Calculated properties

According to DFT-PBEsol, TiCo₆SiGe₅ (space group P6mm) (+1.5% axial strain along [0001] at fixed cross-section) has an electronic density of states near the Fermi level (within about 0.4 eV) of 0.785 states/eV per atom, a spin polarization near the Fermi level of -0.76 %, a maximum local spin moment of 0.231 μB, a strain energy E_s of 3.510 meV per atom and a σ_uniaxial (tensile > 0) of 6.171 GPa.
According to DFT (r2SCAN), YAlN2 (space group P4/mmm) has a bulk elastic modulus of 189 GPa.
At the DFT-PBEsol level, Ni₉Fe₂Mn (space group P3̄m1) (-1.5% (0001) biaxial strain) shows an a-axis length of 4.868 Å, a unit-cell edge length c of 6.109 Å, a D_calc of 9.205 g/cc, an average nearest-neighbor distance of 2.429 Å, a shortest bond length from Fe to its first coordination sphere of 2.434 Å and a maximum first-shell Fe–neighbour separation r_max of 2.470 Å.
According to revPBE, 1T-HfS2 (space group P-3m1) (-2.4% biaxial strain in the (0001) plane) has a calculated minimum direct energy gap of 1.656 eV.